{"compound": "amorphous Ga-Zn oxide (Ga:Zn = 2:1)", "system": "Zn atom (with a share of the trapped electrons; neighbours O at 1.95, 1.98 and 2.03 Å; nearest metal Zn at 2.45 Å; 2.58 Å from the defect) at interstitial H (charge -1; as a hydroxyl; nearest metals Zn at 2.3 Å, Ga at 2.4 Å, Ga at 2.5 Å, Zn at 2.6 Å and Ga at 3.3 Å)", "method": "HSE06 ΔSCF on r2SCAN geometries", "remark": "not checked against measurements; a learned potential made the glass; it may ionize in a larger cell; metals trap two of the electrons; without the cell's charged background, about 0.2 eV higher per unit of positive charge", "Zn 2p core-level binding energy shift relative to the Zn average in the defect-free film [eV]": -1.10}
{"compound": "amorphous Ga-Zn oxide (Ga:Zn = 1:5)", "system": "Zn atom (neighbours O at 1.89, 2.00, 2.01 and 2.14 Å; nearest metal Ga at 2.97 Å; 2.6 Å from the defect) at interstitial H (charge +1; as a hydroxyl; nearest metals Zn at 2.6 Å, Zn at 2.6 Å, Zn at 2.7 Å, Zn at 3.1 Å and Ga at 3.4 Å)", "method": "r2SCAN ΔSCF", "remark": "not checked against measurements; a learned potential made the glass; includes a lasting rearrangement of the glass; without the cell's charged background, about 0.2 eV higher per unit of positive charge", "Zn 2p core-level binding energy shift relative to the Zn average in the defect-free film [eV]": 0.34}
{"compound": "monoclinic gallium(III) oxide", "system": "Zn_{Ga}–Zr_{Ga} complex, charge 0, on the Ga site with 6 O at 1.94 to 2.07 Å, atom: Zn with 6 O at 1.99 to 2.29 Å, part of the defect", "method": "PBEsol ΔSCF on r2SCAN geometries", "remark": "such values missed their lab check, which had only other elements", "Zn 2p core-level binding energy shift relative to substitutional Zn on the Ga site in charge state -1 [eV]": 0.57}
{"compound": "all-amorphous HfO₂-on-InGaZn₄O₇ stack", "system": "Zn atom (bonded to 3 O at 1.86 to 1.91 Å; 2.9 Å from the defect's centre; 5.9 Å into the amorphous InGaZn4O7 from the interface) at an O vacancy (charge +2; 5.5 Å into the amorphous InGaZn4O7 from the interface) in a stack", "method": "r2SCAN ΔSCF on HSE06 geometries", "remark": "atoms' shifts narrowly missed their lab check; one small model of the interface; includes a wider rearrangement of the stack", "Zn 2p CLS vs. mean BE inside defect-free a-InGaZn₄O₇ [eV]": 1.10}